formula  symmetry  system  theory  result
PtNiGe2 (platinum nickel germanide)  Pmc2_1  ε_[001] = +1%, uniaxial  PBE  lattice constant a 3.592 Å; unit-cell parameter b 6.055 Å; c lattice constant 5.640 Å; ρ_calc 10.80 g/cc; mean nearest-neighbour distance 2.428 Å; minimum first-shell coordination distance d_min of Pt 2.471 Å
Th2CeO6  Immm  +1.6% uniaxial strain along [001]  r2SCAN  lattice constant a 3.896 Å; unit-cell parameter b 5.535 Å; c lattice constant 11.96 Å; ρ_calc 9.014 g/cc; mean nearest-neighbour distance 2.392 Å; minimum first-shell coordination distance d_min of Ce 2.377 Å